{"compound": "amorphous SiO2 with a methylated surface, used as a model of SiOCH, having 2.8 Si-CH3 and 1.4 OH per square nanometer", "system": "reaction C3H9Si* + NH3 → C3H11NSi + H* at a full inhibitor layer of (dimethylamino)trimethylsilane (bound by SiMe3(NMe2) + H* → SiC3H9* + C2H7N; 0.7 per nm²), 10 Pa gas pressure, 1.45 nm² cell", "method": "transition-state theory on r²SCAN+rVV10", "remark": "this method missed its lab check on layers' densities and losses; one patch of a glass that a learned potential made; the slab may have a lower form", "log10 of the net rate per site in s⁻¹, ignoring competing reactions (150 °C)": -13.1, "log10 of the net rate per site in s⁻¹, ignoring competing reactions (250 °C)": -10.6, "log10 of the net rate per site in s⁻¹, ignoring competing reactions (350 °C)": -8.8, "log10 of the net rate per site in s⁻¹, ignoring competing reactions (450 °C)": -7.5}
{"compound": "OH-terminated amorphous HfO2 (6.7 OH nm⁻²)", "system": "reaction O-H* + MoO2Cl2 → O-MoO2Cl* + HCl at a full inhibitor layer of butanethiol (bound by BuSH + OH* → C4H9S* + H2O; 3.3 per nm²), less one molecule per cell,, 10 Pa gas pressure, 1.19 nm² cell", "method": "transition-state theory on optB88-vdW//r²SCAN+rVV10", "remark": "not checked against measurements; one patch of a glass that a learned potential made; with estimated vibrations", "log10 of the net rate per site in s⁻¹, ignoring competing reactions (250 °C)": 4.1, "log10 of the net rate per site in s⁻¹, ignoring competing reactions (400 °C)": 3.4, "log10 of the net rate per site in s⁻¹, ignoring competing reactions (550 °C)": 2.6}